Simulation summary

When a surface W atom (bonded to 10 W, and to 2 C and N of the adsorbate; level with the adsorbate-free surface's top heavy atom) beside intact adsorbed imidazole on clean W(110) (adsorption density 0.88 nm⁻²) is calculated with r2SCAN on r2SCAN+rVV10 geometries, the ground-state partial charge on W from Bader analysis is 0.40 e and the Bader charge on core-ionised W, counting the hole's positive charge is -0.18 e.